Simulation summary

MgLaSc2Pd4 (space group R-3m), Ti substituting for Sc, 1 in 8; r²SCAN+SOC (remark: doubtful: it includes the strain energy of another functional's geometry); substitution energy 0.89 eV
rock-salt ScS (space group Fm-3m), As substituting for Sc, 1 in 16; DFT (LDA) (remark: doubtful: it includes the strain energy of another functional's geometry); substitution energy 6.33 eV
Br$_{12}$CSc$_{7}$ (space group R3), Br-site I (I$_\text{Br}$) (site 3 of 4), 1 of 24 replaced; DFT-PBEsol; substitution energy 0.67 eV
La2ScPdO6 (space group C2/m), F substituting for O (4-fold site), 1 in 18; SevenNet-0 (machine-learned potential); substitution energy -1.41 eV
Ta$_{5}$Ti (space group P2$_{1}$/m), Ti-site W (W$_\text{Ti}$), 1 of 4 replaced; DFT-PBEsol; substitution energy -0.32 eV
AlCu$_{2}$PtSc$_{4}$ (space group R-3m), Cu-site Ag (Ag$_\text{Cu}$), 1 of 8 replaced; SevenNet-0 (machine-learned potential); substitution energy -0.01 eV
Fe$_{3}$Ni$_{5}$ (space group Cmmm), Ni-site Pd (Pd$_\text{Ni}$) (site 2 of 3), 1 of 20 replaced; DFT-PBEsol; substitution energy 0.26 eV
D024 Pt$_{3}$Zr (space group P6$_{3}$/mmc), Zr-site Y (Y$_\text{Zr}$) (site 2 of 2), 1 of 8 replaced; DFT-r2SCAN; substitution energy 0.02 eV